Simulation summary

Formula, Space group, System, Theory, Remark, "Defect–dislocation interaction energy, attraction counted as positive, Fermi energy 0.23 eV above the valence band edge [eV]", "Defect–dislocation interaction energy, attraction counted as positive, Fermi energy 0.93 eV above the valence band edge [eV]"
Si, Fd-3m, "substitutional Ge on the Si site at the Lomer dislocation core, Burgers vector 1/2⟨110⟩, line along ⟨110⟩, glide plane (001), core structure: 5/7 ring, one defect per 15.4 Å of line", HSE06 on r2SCAN geometries, the same calculation in r2SCAN missed its lab check; the crystal between the cell's cores is strongly sheared, 0.21, 0.21